- excess argon atom in a-Ta₂N, in one cell, at the highest saddle of the easiest endless path, with nearby atoms Ta 2.38, Ta 2.41, Ta 2.42, N 2.52, Ta 2.56, N 2.58, N 2.73 Å away, without zero-point energy: RPBE on rescaled r2SCAN geometries (remark: not checked against measurements; the glass itself settled at a site, which makes this unsure; the chain of hops may not join up in DFT; for H in metallic glasses such barriers are mostly above the measured ones; a learned potential made the glass) activation energy of the diffusion coefficient 5.60 eV
- excess sulfur atom in a-Ti₄₂Si₈N₅₀, single cell, highest saddle point on the lowest-barrier percolation path, Ti neighbors at 2.15, 2.33 and 2.52 Å, no ZPE correction: RPBE on rescaled r2SCAN geometries (remark: not checked against measurements; a site's energy may be too low, if the glass itself settled; a most stable site has a host atom moved to another place, and a lower one may have been missed; for H in metallic glasses such barriers are mostly above the measured ones; a learned potential made the glass) activation energy of the diffusion coefficient 3.00 eV
- excess bromine atom in a-W₂N, in one cell, at the highest saddle of the easiest endless path, with nearby atoms W 2.37, W 2.38, W 2.43, N 2.46, N 2.50, W 2.92, W 3.00 Å away, without zero-point energy: r2SCAN (remark: not checked against measurements; a site's energy may be too low, if the glass itself settled; the glass itself settled at a saddle, which makes this unsure; a most stable site has a host atom moved to another place, and a lower one may have been missed; an unconverged hop may be higher; for H in metallic glasses such barriers are mostly above the measured ones; a learned potential made the glass) activation energy of the diffusion coefficient 4.64 eV
- excess oxygen atom in a-W₃₉Si₂₃N₃₈, mean across simulation boxes, uncorrected for zero-point motion: RPBE on rescaled r2SCAN geometries (remark: not checked against measurements; a most stable site has a host atom moved to another place, and a lower one may have been missed; a site's energy may be too low, if the glass itself settled; a cell of the glass isn't fully settled; the settled glass's own saddles weren't calculated, which makes the barrier unsure; a lower path may have been missed; for H in metallic glasses such barriers are mostly above the measured ones; a learned potential made the glass) activation energy of the diffusion coefficient 3.25 eV
- an extra F atom in amorphous Ir45Ta55, in one cell, at the highest saddle of the easiest endless path, with nearby atoms Ta 2.03, Ta 2.12, Ta 2.15, Ta 2.40 Å away, without zero-point energy: RPBE on rescaled r2SCAN geometries (remark: not checked against measurements; a site's energy may be too low, if the glass itself settled; a most stable site has a host atom moved to another place, and a lower one may have been missed; for H in metallic glasses such barriers are mostly above the measured ones; a learned potential made the glass) activation energy of the diffusion coefficient 2.18 eV
- excess chlorine atom in a-W₄N, in one cell, at the highest saddle of the easiest endless path, with nearby atoms W 2.33, W 2.39, W 2.47, W 2.52, N 2.60, W 2.71, W 2.97 Å away, without zero-point energy: PBEsol on rescaled r2SCAN geometries (remark: not checked against measurements; a most stable site has a host atom moved to another place, and a lower one may have been missed; an unconverged hop may be higher; for H in metallic glasses such barriers are mostly above the measured ones; a learned potential made the glass) activation energy of the diffusion coefficient 3.15 eV